* Cu (Fm-3m), adsorbed atomic N on the (111) surface, unreconstructed, with the B step (close-packed, with a triangular microfacet), on the vicinal (332) surface with terraces 11.7 Å wide, one N per 7.6 Å of step, with N in the terrace's middle, in an hcp hollow, bonded to 3 Cu of the terrace: GGA-PBEsol (remark: converged only to about 0.04 eV) work function change relative to the clean surface 0.23 eV
* Ru (elemental ruthenium) (#194), silver as a solute on the (0001) face, (01-19) vicinal slab, no reconstruction, alternating A/B steps, avg. terrace width 10.5 Å, step type: B (close-packed, triangular microfacet), 1 Ag per 8.1 Å of step, site: step-edge Ru (substitutional): GGA-PBEsol (remark: converged only to about 0.04 eV) work function change relative to the clean surface -0.01 eV